First-principles data

orthorhombic La$_4$RhPd$_3$ [Pmm2] by r2SCAN meta-GGA => ħω_p (intraband, unscreened) 4.19 eV, lowest of the three principal unscreened plasma energies 3.49 eV, energy of the lowest plasmon mode 10.68 eV, fraction of incident sunlight absorbed by an opaque specimen 46 %, visible transmittance T$_{vis}$ at a film thickness of 10 nm 27 %, width of the energy range where the principal components of Re ε differ in sign 0.00 eV
NbVFe2 [P4/mmm] by r2SCAN meta-GGA => ħω_p (intraband, unscreened) 4.99 eV, lowest of the three principal unscreened plasma energies 4.15 eV, energy of the lowest plasmon mode 18.26 eV, localized surface plasmon resonance quality factor −ε$_1$/ε$_2$ at 633 nm 0.04, fraction of incident sunlight absorbed by an opaque specimen 38 %, visible transmittance T$_{vis}$ at a film thickness of 10 nm 22 %
tetragonal CaLa$_2$Bi$_9$ [P4/mmm] by r2SCAN+rVV10 => ħω_p (intraband, unscreened) 5.66 eV, lowest of the three principal unscreened plasma energies 5.19 eV, energy of the lowest plasmon mode 13.51 eV, localized surface plasmon resonance quality factor −ε$_1$/ε$_2$ at 633 nm 0.78, fraction of incident sunlight absorbed by an opaque specimen 28 %, visible transmittance T$_{vis}$ at a film thickness of 10 nm 20 %
MgXe2 [P4/nmm] by r2SCAN+rVV10 => ħω_p (intraband, unscreened) 2.06 eV, lowest of the three principal unscreened plasma energies 0.00 eV, energy of the lowest plasmon mode 2.90 eV, spectral width of the transmission window above the plasmon 5.13 eV, localized surface plasmon resonance quality factor −ε$_1$/ε$_2$ at 633 nm 0.88, fraction of incident sunlight absorbed by an opaque specimen 46 %
Ag3Au2Zn2 [Immm] by r2SCAN meta-GGA => ħω_p (intraband, unscreened) 7.70 eV, lowest of the three principal unscreened plasma energies 7.33 eV, localized surface plasmon resonance quality factor −ε$_1$/ε$_2$ at 633 nm 1.7, fraction of incident sunlight absorbed by an opaque specimen 19 %, visible transmittance T$_{vis}$ at a film thickness of 10 nm 36 %, width of the energy range where the principal components of Re ε differ in sign 0.00 eV
monoclinic Yb$_2$Pd$_6$In$_{13}$ [C2/m] by r2SCAN meta-GGA => ħω_p (intraband, unscreened) 3.93 eV, lowest of the three principal unscreened plasma energies 2.51 eV, energy of the lowest plasmon mode 12.10 eV, localized surface plasmon resonance quality factor −ε$_1$/ε$_2$ at 633 nm 0.46, fraction of incident sunlight absorbed by an opaque specimen 32 %, visible transmittance T$_{vis}$ at a film thickness of 10 nm 20 %
tetragonal Hf$_2$NbNi [P4/mmm] by r2SCAN meta-GGA => ħω_p (intraband, unscreened) 4.70 eV, lowest of the three principal unscreened plasma energies 3.37 eV, energy of the lowest plasmon mode 18.63 eV, localized surface plasmon resonance quality factor −ε$_1$/ε$_2$ at 633 nm 0.63, fraction of incident sunlight absorbed by an opaque specimen 33 %, visible transmittance T$_{vis}$ at a film thickness of 10 nm 26 %
orthorhombic YbPdAl$_2$ [Cmcm] by r2SCAN meta-GGA => ħω_p (intraband, unscreened) 4.12 eV, lowest of the three principal unscreened plasma energies 3.90 eV, energy of the lowest plasmon mode 14.87 eV, localized surface plasmon resonance quality factor −ε$_1$/ε$_2$ at 633 nm 0.29, fraction of incident sunlight absorbed by an opaque specimen 38 %, visible transmittance T$_{vis}$ at a film thickness of 10 nm 30 %
orthorhombic HfZrGa$_2$ [Amm2] by r2SCAN meta-GGA => ħω_p (intraband, unscreened) 4.21 eV, lowest of the three principal unscreened plasma energies 3.01 eV, energy of the lowest plasmon mode 15.60 eV, fraction of incident sunlight absorbed by an opaque specimen 49 %, visible transmittance T$_{vis}$ at a film thickness of 10 nm 35 %, width of the energy range where the principal components of Re ε differ in sign 0.00 eV
monoclinic Pt$_2$AlSn [P2$_1$/m] by r2SCAN meta-GGA => ħω_p (intraband, unscreened) 6.41 eV, lowest of the three principal unscreened plasma energies 4.98 eV, energy of the lowest plasmon mode 17.46 eV, localized surface plasmon resonance quality factor −ε$_1$/ε$_2$ at 633 nm 0.50, fraction of incident sunlight absorbed by an opaque specimen 36 %, visible transmittance T$_{vis}$ at a film thickness of 10 nm 37 %
monoclinic Ca$_2$SbSe [C2/m] by r2SCAN+rVV10 => ħω_p (intraband, unscreened) 3.50 eV, lowest of the three principal unscreened plasma energies 0.17 eV, energy of the lowest plasmon mode 2.35 eV, onset of interband transitions 0.56 eV, spectral width of the transmission window above the plasmon 0.00 eV, fraction of incident sunlight absorbed by an opaque specimen 60 %
orthorhombic Ca$_2$PdGa$_3$ [Fmmm] by r2SCAN meta-GGA => ħω_p (intraband, unscreened) 5.06 eV, lowest of the three principal unscreened plasma energies 4.40 eV, energy of the lowest plasmon mode 12.15 eV, localized surface plasmon resonance quality factor −ε$_1$/ε$_2$ at 633 nm 0.45, fraction of incident sunlight absorbed by an opaque specimen 35 %, visible transmittance T$_{vis}$ at a film thickness of 10 nm 35 %
tetragonal LaIr$_2$Al$_2$ [P4/nmm] by r2SCAN meta-GGA => ħω_p (intraband, unscreened) 3.82 eV, lowest of the three principal unscreened plasma energies 3.33 eV, energy of the lowest plasmon mode 15.69 eV, fraction of incident sunlight absorbed by an opaque specimen 44 %, visible transmittance T$_{vis}$ at a film thickness of 10 nm 20 %, width of the energy range where the principal components of Re ε differ in sign 0.00 eV
cubic Cu$_3$Sn [Pm-3m] by r2SCAN meta-GGA => ħω_p (intraband, unscreened) 8.34 eV, energy of the lowest plasmon mode 15.53 eV, localized surface plasmon resonance quality factor −ε$_1$/ε$_2$ at 633 nm 2.0, fraction of incident sunlight absorbed by an opaque specimen 23 %, visible transmittance T$_{vis}$ at a film thickness of 10 nm 36 %, absorptive part ε$_2$ of the interband dielectric function averaged from 800 to 2500 nm 25
DyNi2B2C [I4/mmm] by r2SCAN meta-GGA => ħω_p (intraband, unscreened) 4.74 eV, lowest of the three principal unscreened plasma energies 4.33 eV, energy of the lowest plasmon mode 16.22 eV, fraction of incident sunlight absorbed by an opaque specimen 45 %, visible transmittance T$_{vis}$ at a film thickness of 10 nm 25 %, width of the energy range where the principal components of Re ε differ in sign 0.00 eV
tetragonal CaAu$_9$Al$_2$ [I4$_1$/amd] by r2SCAN meta-GGA => ħω_p (intraband, unscreened) 4.67 eV, lowest of the three principal unscreened plasma energies 4.46 eV, localized surface plasmon resonance quality factor −ε$_1$/ε$_2$ at 633 nm 2.0, fraction of incident sunlight absorbed by an opaque specimen 22 %, visible transmittance T$_{vis}$ at a film thickness of 10 nm 41 %, width of the energy range where the principal components of Re ε differ in sign 0.00 eV